DFT results

At the TASK level, KNaSnSr (F-43m, no. 216) shows a hole effective mass m_h* harmonically averaged over directions of 0.612 m_0.
According to HSE06, MgPtSc (I4mm, no. 107) (keeping the MgScNi lattice) has a frequency of the lowest Γ-point optical mode (negative values denote imaginary frequencies) of 175.3 cm^-1.
According to HSE06, Sr2HfZrO6 (Cm) has a calculated bandgap energy of 5.28 eV.
According to r²SCAN+SOC, AlIn5N6 (P3m1, no. 156) has a volume of 14.7 Å3/atom.
According to r²SCAN+SOC, Au (Fm-3m, no. 225) (under uniaxial strain of +3% in the [001] direction) has a basal-plane ρλ of 8.563 10⁻¹⁶ Ω m², a ρ_0 × λ (∥ c) of 8.416 10⁻¹⁶ Ω m² and a uniaxial tensile stress (negative in compression) of 1.286 GPa.
According to PBEsol, Ti3HfCN3 (P4mm) has a volume of 10.1 Å3/atom.
According to BLYP, Hg3MgTe4 (P3m1, no. 156) has a calculated bandgap energy of 0.00 eV.
At the r2SCAN level, IrPTi (F-43m, no. 216) (at 2 GPa) (remark: without LO-TO splitting) shows a highest-frequency Γ mode without LO–TO splitting of 298 cm^-1.